compound  case  theory  remark  result
thermal ALD of Co on Co(0001) from CoCl2, then AlH3(N(CH3)3)  doses: 10 Pa for 2 s then 100 Pa for 10 s, with 5 s purges  a mean-field microkinetic model on r2SCAN+rVV10//rev-vdW-DF2 (worse than guessing on published processes)  this model missed its lab check; growth may be false or begin too cold, as the functionals may put it too far downhill; some by-products' volatility is assumed; saturation is unsure, as dense layers rebuild the surface; no growth of Co, with solid C favoured; the co-reactant alone keeps depositing its own metal; a gap in growth may be false, as a full layer can jam in the model  net Co growth per cycle (200 °C) 0.00 atoms/nm²
thermal ALD of CoSi2 on Co/Si-terminated CoSi2(110) from Co(tmeda)Cl2, then SiH2I2  doses: 10 Pa for 2 s then 100 Pa for 10 s, with 5 s purges, tmeda: tetramethylethylenediamine  a mean-field microkinetic model on rev-vdW-DF2 (worse than guessing on published processes)  this model missed its lab check; growth from the precursor alone may be false; the model has no sink for the precursor's carbon, so any that stays limits growth; some by-products' volatility is assumed; by-products leave only because the model's crowding weakens their binding; self-limited growth, with solid C favoured; the amount may depend on the film's assumed reach  net Co growth per cycle (200 °C) 5.7 atoms/nm²; net Si growth per cycle (200 °C) 12 atoms/nm²; net Co growth per cycle (400 °C) 18 atoms/nm²; net Si growth per cycle (400 °C) 36 atoms/nm²